- AlNaS2 (No. 164): SevenNet-0+D3(BJ) (machine-learned potential) GH 36.70 GPa, aggregate Young's modulus Y (VRH) 92.75 GPa, second-order elastic constant C11 139.3 GPa, second-order elastic constant C12 49.06 GPa, second-order elastic constant C13 25.86 GPa, second-order elastic constant C33 115.3 GPa
- AlNi4Zr5 (No. 83): EAM (force field) GH 33.59 GPa, aggregate Young's modulus Y (VRH) 92.01 GPa, second-order elastic constant C11 152.5 GPa, second-order elastic constant C12 82.17 GPa, second-order elastic constant C13 115.5 GPa, second-order elastic constant C33 131.3 GPa
- AgAuNi6 (No. 123): PET-OMat-S (machine-learned potential) GH 67.72 GPa, aggregate Young's modulus Y (VRH) 180.1 GPa, second-order elastic constant C11 230.1 GPa, second-order elastic constant C12 149.9 GPa, second-order elastic constant C13 149.5 GPa, second-order elastic constant C33 229.4 GPa
- CuV2Zn (No. 40): SevenNet-0 (machine-learned potential) GH 23.00 GPa, aggregate Young's modulus Y (VRH) 65.57 GPa, Hill-averaged Poisson ratio 0.425, vL (polycrystal) 4.975 km s⁻¹, vt (polycrystal) 1.792 km s⁻¹, θD^el 255.3 K
- GeHfLiRh (No. 216): vdW-DF-C09 GH 67.84 GPa, aggregate Young's modulus Y (VRH) 176.7 GPa, second-order elastic constant C11 196.3 GPa, second-order elastic constant C12 125.2 GPa, second-order elastic constant C44 104.4 GPa
- Al2As5B2Ga (No. 160): PET-OMat-S (machine-learned potential) GH 49.12 GPa, aggregate Young's modulus Y (VRH) 122.1 GPa, second-order elastic constant C11 139.9 GPa, second-order elastic constant C12 41.54 GPa, second-order elastic constant C13 41.73 GPa, second-order elastic constant C33 187.0 GPa
- CaO6SnTe (No. 149): MACE-MPA-0 (machine-learned potential) GH 48.83 GPa, aggregate Young's modulus Y (VRH) 125.2 GPa, second-order elastic constant C11 222.1 GPa, second-order elastic constant C12 100.5 GPa, second-order elastic constant C13 50.36 GPa, second-order elastic constant C33 103.3 GPa
- PbLa2O4 (Fd-3m): MACE-MPA-0 (machine-learned potential) GH 17.81 GPa, aggregate Young's modulus Y (VRH) 49.29 GPa, second-order elastic constant C11 92.87 GPa, second-order elastic constant C12 59.79 GPa, second-order elastic constant C44 18.71 GPa, Hill-averaged Poisson ratio 0.384
- Ga12Y (No. 225): PET-MAD-S 1.6 (machine-learned potential) GH 36.68 GPa, aggregate Young's modulus Y (VRH) 90.63 GPa, second-order elastic constant C11 87.01 GPa, second-order elastic constant C12 42.06 GPa, second-order elastic constant C44 50.95 GPa, Hill-averaged Poisson ratio 0.235
- CuGa3Ge2Sc3 (No. 189): MACE-MPA-0 (machine-learned potential) GH 46.34 GPa, aggregate Young's modulus Y (VRH) 119.6 GPa, second-order elastic constant C11 138.4 GPa, second-order elastic constant C12 76.61 GPa, second-order elastic constant C13 63.45 GPa, second-order elastic constant C33 172.5 GPa
- EuRbSe2 (No. 166): SevenNet-0 (machine-learned potential) GH 12.06 GPa, aggregate Young's modulus Y (VRH) 31.63 GPa, second-order elastic constant C11 44.05 GPa, second-order elastic constant C12 17.79 GPa, second-order elastic constant C13 21.26 GPa, second-order elastic constant C33 43.53 GPa
- CdPd3 (No. 221), cell parameters taken from Pd3In: PET-MAD-S 1.6 (machine-learned potential) GH 33.24 GPa, aggregate Young's modulus Y (VRH) 92.14 GPa, second-order elastic constant C11 156.0 GPa, second-order elastic constant C12 123.6 GPa, second-order elastic constant C44 53.59 GPa, Hill-averaged Poisson ratio 0.386
- Cu3Mg2O6Sb (No. 167): MACE-MPA-0+D3(BJ) (machine-learned potential) GH 42.99 GPa, aggregate Young's modulus Y (VRH) 113.6 GPa, second-order elastic constant C11 154.9 GPa, second-order elastic constant C12 46.41 GPa, second-order elastic constant C13 67.23 GPa, second-order elastic constant C33 361.2 GPa
- Fe2NiZnC (P4/mmm), on the lattice of Fe2NiZnN: PET-OMat-S (machine-learned potential) GH 77.76 GPa, aggregate Young's modulus Y (VRH) 201.5 GPa, second-order elastic constant C11 333.7 GPa, second-order elastic constant C12 98.76 GPa, second-order elastic constant C13 75.83 GPa, second-order elastic constant C33 311.8 GPa
- Mo2NbGe2 (P4/mbm): SevenNet-l3i5 (machine-learned potential) GH 63.07 GPa, aggregate Young's modulus Y (VRH) 169.2 GPa, second-order elastic constant C11 254.5 GPa, second-order elastic constant C12 125.9 GPa, second-order elastic constant C13 149.2 GPa, second-order elastic constant C33 246.7 GPa
- Ti4MoCo (Cmmm): MACE-MPA-0 (machine-learned potential) GH 44.63 GPa, aggregate Young's modulus Y (VRH) 121.0 GPa, Hill-averaged Poisson ratio 0.355, vL (polycrystal) 5.616 km s⁻¹, vt (polycrystal) 2.660 km s⁻¹, θD^el 359.7 K
- Ir4Ni3V (No. 139): PET-OMat-S (machine-learned potential) GH 131.2 GPa, aggregate Young's modulus Y (VRH) 338.1 GPa, second-order elastic constant C11 410.6 GPa, second-order elastic constant C12 196.9 GPa, second-order elastic constant C13 208.7 GPa, second-order elastic constant C33 354.5 GPa
- Cu4Ir3Ta3 (No. 156): MACE-MPA-0 (machine-learned potential) GH 53.98 GPa, aggregate Young's modulus Y (VRH) 147.4 GPa, second-order elastic constant C11 288.9 GPa, second-order elastic constant C12 191.2 GPa, second-order elastic constant C13 98.87 GPa, second-order elastic constant C33 296.5 GPa
- CsAsF4 (C2): PET-MAD-S 1.6 (machine-learned potential) GH 3.56 GPa, aggregate Young's modulus Y (VRH) 10.01 GPa, Hill-averaged Poisson ratio 0.407, vL (polycrystal) 2.473 km s⁻¹, vt (polycrystal) 0.981 km s⁻¹, θD^el 119.5 K
- Ti7Pb (I4/mmm): PET-MAD-S 1.6 (machine-learned potential) GH 32.24 GPa, aggregate Young's modulus Y (VRH) 86.44 GPa, second-order elastic constant C11 104.3 GPa, second-order elastic constant C12 85.03 GPa, second-order elastic constant C13 78.12 GPa, second-order elastic constant C33 124.2 GPa
- C10H12N4O5Se (No. 1): rVV10 GH 8.35 GPa, aggregate Young's modulus Y (VRH) 22.21 GPa, Hill-averaged Poisson ratio 0.330
- CaPd4O8 (R-3m): PET-OMat-S (machine-learned potential) GH 33.57 GPa, aggregate Young's modulus Y (VRH) 88.28 GPa, second-order elastic constant C11 166.7 GPa, second-order elastic constant C12 81.43 GPa, second-order elastic constant C13 46.37 GPa, second-order elastic constant C33 88.35 GPa
- CuIn8Ni2Pd (No. 89): DFT (PBEsol) (remark: doubtful) GH 24.74 GPa, aggregate Young's modulus Y (VRH) 67.98 GPa, second-order elastic constant C44 23.98 GPa, Hill-averaged Poisson ratio 0.374
- As4C5 (No. 161): PET-MAD-S 1.6+D3(BJ) (machine-learned potential) (remark: doubtful: the cell is unstable against strain in DFT) GH 8.00 GPa, aggregate Young's modulus Y (VRH) 17.53 GPa, second-order elastic constant C11 17.22 GPa, second-order elastic constant C12 6.44 GPa, second-order elastic constant C13 -5.17 GPa, second-order elastic constant C33 39.36 GPa